{"compound": "MgTe", "space_group": "Pmmn", "system": "(010) surface, 14.0 Å film", "method": "PET-OMat-S (machine-learned potential)", "surface energy per unit area [J/m²]": 0.22}
{"compound": "In₅N₂AsSb₂", "space_group": "Cm", "system": "(010) surface, 6.0 Å film", "method": "N12", "IP [eV]": 4.52}
{"compound": "KLaTi₂O₆", "space_group": "Imm2", "system": "N_O center (site 2 of 3), 1 in 24", "method": "DD-RSH-CAM", "computed widest gap in the density of states around EF [eV]": 3.130, "computed HOMO-LUMO energy gap ΔEHL [eV]": 3.130, "total spin moment ms of the cell [μB]": 1, "largest local spin magnetic moment μ_spin [μB]": 0.740}
{"compound": "Pt₃SeS₅", "system": "Al_Pt center (next to 6 S) in a sheet, 1 in 9", "method": "GGA-PBEsol", "remark": "doubtful", "electron work function [eV]": 6.06}
{"compound": "CoI₃", "space_group": "C2/m", "system": "Cl_I center (site 1 of 2), 1 in 24", "method": "BEEF-vdW", "computed widest gap in the density of states around EF [eV]": 0.626, "computed HOMO-LUMO energy gap ΔEHL [eV]": 0.626}
{"compound": "Cu3Au-type Pt₃In", "system": "(111) surface, 6.9 Å film", "method": "r²SCAN", "surface energy per unit area [J/m²]": 1.44}
{"compound": "LiFeSn₂O₆", "space_group": "R3", "method": "MS-B86bl", "net spin moment [Bohr magnetons per atom]": 0.50}
{"compound": "Al₄Si", "space_group": "I4/m", "system": "(101) surface, 13.5 Å film", "method": "GGA-PBEsol", "electron work function [eV]": 4.19}
{"compound": "Sr₂ZnAsBi", "space_group": "Cmc2₁", "system": "V_Sr[0] center (10-fold site), 30-atom cell, from the pure elements", "method": "optB88-vdW", "remark": "doubtful: it includes the strain energy of another functional's geometry", "defect formation energy [eV]": 3.48}
{"compound": "BaPt₂Zn₂", "space_group": "I4/mmm", "system": "(100) surface, 8.6 Å film", "method": "r²SCAN", "density of states N(E) averaged over approximately EF ± 0.2 eV [states/eV per atom]": 0.410}
{"compound": "BaCaBiBr", "space_group": "R3̄m", "system": "(101̄1) surface, 4.5 Å film", "method": "r2SCAN+rVV10", "E_vac − E_CBM [eV]": 2.54}
{"compound": "HgGeSe", "space_group": "Pmn21", "system": "(110) surface, 16.6 Å film", "method": "LDA", "remark": "doubtful: it includes the strain energy of another functional's geometry", "surface energy per unit area [J/m²]": 0.33}
{"compound": "Rb₂MoWCl₁₂", "space_group": "R3̄m", "method": "r²SCAN", "cell volume per atom [Å³ per atom]": 28.3}
{"compound": "LiMnSb", "space_group": "P4/nmm", "system": "Sbᵢ[0] center, 24-atom cell", "method": "r²SCAN", "remark": "doubtful: the moment doesn't fit the electron count, so bands are partly filled on this k-mesh", "computed HOMO-LUMO energy gap ΔEHL [eV]": 0.000}
{"compound": "Ca₅Pd₄Ag", "space_group": "P4/mmm", "system": "(110) surface, 7.4 Å film", "method": "r2SCAN+SOC", "density of states N(E) averaged over approximately EF ± 0.2 eV [states/eV per atom]": 0.345}
{"compound": "Ca₂Au₄AgAl₃", "space_group": "C222", "method": "HISS", "density of states N(E) averaged over approximately EF ± 0.4 eV [states/eV per atom]": 0.330}
{"compound": "Sr₄Pb₄S₄TeSe₃", "space_group": "R3m", "method": "HSE", "volumetric mass density [g cm⁻³]": 5.892, "average nearest-neighbor distance ⟨dNN⟩ [angstrom]": 3.027, "length of lattice vector a [angstrom]": 8.723, "c-axis lattice parameter [angstrom]": 21.45, "mean separation ⟨d⟩ between selenium and its 6 closest neighbors [angstrom]": 3.129, "mean separation ⟨d⟩ between tellurium and its 6 closest neighbors [angstrom]": 3.190}
{"compound": "PdNiGe", "space_group": "P4/nmm", "method": "PBEsol+SOC", "density of states N(E) averaged over approximately EF ± 0.4 eV [states/eV per atom]": 0.224}
{"compound": "CaLaNi₄Ge₂", "space_group": "P6̄m2", "system": "(112̄0) surface, 4.1 Å film", "method": "HSE", "computed bandgap energy [eV]": 0.00}
{"compound": "RbLiPdF₆", "space_group": "P312", "system": "(112̄0) surface, 7.9 Å film", "method": "BEEF-vdW", "remark": "doubtful: it includes the strain energy of another functional's geometry", "surface energy per unit area [J/m²]": 0.82}
{"compound": "MgIrZn₂", "space_group": "I4̄m2", "system": "(100) surface, 7.5 Å film", "method": "PET-MAD-S 1.6 (machine-learned potential)", "surface energy per unit area [J/m²]": 1.44}
{"compound": "KAsF₆", "space_group": "R3̄m", "system": "(112̄0) surface, 15.0 Å film", "method": "r²SCAN", "E_vac − E_CBM [eV]": 3.57}
{"compound": "delta-MoN", "space_group": "P63mc", "system": "Mn substituting for Mo (site 1 of 2), 1 in 16", "method": "BLYP", "density of states N(E) averaged over approximately EF ± 0.4 eV [states/eV per atom]": 0.414}
{"compound": "Bi₂SbGaTe₆", "space_group": "Pm", "method": "MS-B86bl", "density of states N(E) averaged over approximately EF ± 0.2 eV [states/eV per atom]": 0.091}